DFT results

## Mn₂Ni₂IrPtAl₂ [P-4m2]
r²SCAN results
saturation magnetization: 1.07 T
P(EF): -27 %

## KCd₂Zn₂As₂P [R-3m]
r²SCAN results
calculated Eg (direct): 0.65 eV

## Nb₃Ge₂ [P4/mbm]
r²SCAN results
electric field gradient (EFG) Vzz at germanium nuclei: 6.50 ×10²¹ V/m²
(Vxx − Vyy)/Vzz at the Ge site: 0.54
Ge quadrupolar coupling magnitude: 30.8 MHz
highest zero-field quadrupole resonance frequency of the Ge nuclei: 5.01 MHz

## Ni₂Cu₃Zn₂ [P-1]
r²SCAN results
interband imaginary permittivity ε″ at 3 eV: 9.7
interband imaginary permittivity ε″ at 5 eV: 7.7

## Ni₂NbAl [P6₃/mmc]
r²SCAN results
ΔEf: -0.47 eV per atom

## RhPd4Pt5 [P4/mmm]
r²SCAN results
saturation magnetization: 0.28 T
P(EF): -8 %

## Sc₆MgTe₂ [P-62m]
r²SCAN results
absolute local spin moment on Sc including SOC: 0.15 μ_B
net spin magnetic moment including spin–orbit interaction: 1.59 μB per formula unit

## BaGaGe [P-6m2]
r²SCAN results
theoretical density: 5.59 g/cm³

## Y₃Pd₈Cu [R3m]
r²SCAN results
plasma energy ħω_p: 3.24 eV
rms electron group velocity at EF: 3.77 ×10⁵ m/s
ρλ: 18.7 ×10⁻¹⁶ Ω m²
minimum plasma energy ħω_p: 3.02 eV
max. plasma freq.: 3.35 eV
ρλ along the most favorable axis: 17.9 ×10⁻¹⁶ Ω m²

## Bi3ZrNbO9 [P21]
r²SCAN results
me* along b: 0.53 m₀
electron m* at 7° relative to the a axis: 0.59 m₀
me* at 7° from the ab-plane normal: 1.9 m₀

## LaPTe [Pnma]
r²SCAN+rVV10 results
plasma energy ħω_p: 0.48 eV
rms electron group velocity at EF: 2.51 ×10⁵ m/s
ρλ: 563 ×10⁻¹⁶ Ω m²
minimum plasma energy ħω_p: 0.34 eV
max. plasma freq.: 0.56 eV
ρλ along the most favorable axis: 401 ×10⁻¹⁶ Ω m²

## NaTlMn₂I₈ [P-3]
r²SCAN+U+rVV10 results
mean net atomic charge of Na from Bader analysis: 0.85 e
mean net atomic charge of Tl from Bader analysis: 0.74 e
mean net atomic charge of Mn from Bader analysis: 1.15 e
mean net atomic charge of I from Bader analysis: -0.49 e

## LiMgVF₆ [P4₂nm]
HSE06 results
calculated band gap Eg: 3.68 eV

## Li₃Pu₃SnS₈ [R-3m]
r²SCAN results
mean atomic volume: 22.4 A^3/atom

## ThTa2O7 [C2/m]
r²SCAN results
nearest-neighbour bond length d(Ta–O): 1.91 Å
nearest-neighbour bond length d(Th–O): 2.39 Å

## LaAu₅Ge₂ [Immm]
r²SCAN results
ρλ figure of merit along the worst transport axis: 20.0 ×10⁻¹⁶ Ω m²